Calculated properties

- Sr3SiO (Imma): r2SCAN formation energy from the elements -1.49 eV atom⁻¹